crystal & symmetry & case & functional & remark & result & experiment \\
\hline
LiTlSSe & I2₁2₁2₁, #24 & Zn_Li, 25% Zn doping & HSE06 & doubtful & theoretical largest eigenvalue gap in the neighborhood of the Fermi level 0.748 eV & - \\
ZrVO₄ & P2/c, #13 & neutral Hᵢ, 24-atom host supercell & PBE0 & doubtful & theoretical largest eigenvalue gap in the neighborhood of the Fermi level 2.523 eV & - \\
ZrNCl & - & C_N in a sheet, 1/8 substitution & HSE06 & - & theoretical largest eigenvalue gap in the neighborhood of the Fermi level 2.243 eV; theoretical energy of the lowest unoccupied state relative to the highest occupied state 0.000 eV & - \\
α-OsP₄ & - & neutral Liᵢ, 30-atom host supercell & HSE06 & - & theoretical largest eigenvalue gap in the neighborhood of the Fermi level 0.918 eV; theoretical energy of the lowest unoccupied state relative to the highest occupied state 0.000 eV & undoped OsP4 (r, CdP4 type, P21/c): band gap 0.4 eV (powder, 300 to 500 K, thermal gap, twice the resistivity activation energy, resistivity vs temperature) \\